Crystal & Symmetry & Theory & N_5d(E$_{F}$) of Hf in states/(eV·Hf atom) & N_3d(E$_{F}$) of Fe in states/(eV·Fe atom) & N_3p(E$_{F}$) of P in states/(eV·P atom) \\
\hline
Hf3Fe4P4 & Immm & DFT-r2SCAN & 0.47 & 1.03 & 0.097 \\